Computed values

* zirconium titanium germanide Zr2TiGe2 [#127]: r2SCAN meta-GGA density of states within about 0.2 eV of the Fermi energy 0.908 states/eV per atom
* Co5PtCu intermetallic [#107]: DFT (PBEsol) enthalpy of formation 0.06 eV atom⁻¹
* Co2Pd2Ni3 intermetallic [#8]: EAM (force field) K_0 159 GPa
* MnAl6Si2 [P-62m]: HISS lowest Γ-point phonon frequency excluding acoustic modes (imaginary reported as negative) 146.8 cm-1
* In2AlN2As [P3m1]: LAK density of states within about 0.4 eV of the Fermi energy 0.188 states/eV per atom
* Ni3Se4 [Fd-3m], +1.5% biaxial strain in the (001) plane: PET-OMat-S (machine-learned potential) energy relative to the unstrained structure 2.692 meV atom⁻¹, half-trace of the in-plane stress tensor (compression negative) 1.633 GPa
* zirconium palladium germanide ZrPdGe [#187]: HSE06 hybrid DFT lowest Γ-point phonon frequency excluding acoustic modes (imaginary reported as negative) 106.0 cm-1
* Sb4S3 [#166]: r2SCAN meta-GGA calculated bandgap energy 0.00 eV
* ordered Al0.8Ga0.2P [#82], using the Al4GaAs5 cell parameters: DD-r2SCANH calculated bandgap energy 2.63 eV
* C3H5AuFN [#11]: HISS (remark: doubtful) average electron effective mass 1.48 m0
* 1T-Lu2CCl2: rVV10 polycrystalline shear modulus in the Voigt-Reuss-Hill approximation 26.43 GPa, Hill-averaged Young's modulus 66.57 GPa, elastic stiffness constant C11 152.0 GPa, elastic stiffness constant C12 36.00 GPa, elastic stiffness constant C13 13.54 GPa
* trigonal BaSi2 [P-3m1], -2% uniaxial strain along [1-100]: LAK density of states within about 0.2 eV of the Fermi energy 0.245 states/eV per atom, ⟨v_F⟩ 5.746 10⁵ m/s
* titanium aluminum oxide Ti2AlO [#194]: WC enthalpy of formation -1.65 eV atom⁻¹
* double perovskite NaLa2TaO6, (100)-plane biaxial strain: +2.4%: r2SCAN meta-GGA lattice constant a 5.646 angstrom, lattice parameter b 6.114 angstrom, c-axis length 10.12 angstrom, ρ 6.710 g/cm³, mean nearest-neighbor separation 2.115 angstrom, minimum distance from La to its nearest neighbors 2.380 angstrom
* Fe5PtCoNi3 intermetallic [#99]: DFT (PBEsol) average volume per atom 11.4 Å3/atom
* La2TiN2Se2 [#139]: DFT (PBEsol) (remark: without LO-TO splitting) ω_max(Γ) 452 cm-1
* WMo3Se3Te5 [P3m1]: HSE03 calculated smallest direct gap 1.015 eV
* RhMnNi2Se8 [C2/m], at 4 GPa: sX-LDA (remark: not the ground state; doubtful) calculated bandgap energy 0.00 eV
* S [I4/mmm]: r2SCAN+D4 density of states within about 0.2 eV of the Fermi energy 0.307 states/eV per atom, ⟨v_F⟩ 9.323 10⁵ m/s
* stannite copper cadmium tin sulphide [#121], ε_[100] = +0.5%, uniaxial: vdW-DF-cx average volume per atom 21.4 Å3/atom
* Ga4Al2NSb5 [#6]: r2SCAN meta-GGA calculated bandgap energy 0.00 eV
* niobium tin platinum sulfide NbSnPt2S8 [#12]: HSE12 calculated bandgap energy 0.00 eV
* Ti2Co4CuRh intermetallic [#123], 7.5 GPa: DFT (PBEsol) magnetization M 0.10 μ_B/atom
* CuSn4 [P3121]: r2SCAN meta-GGA K_0 51 GPa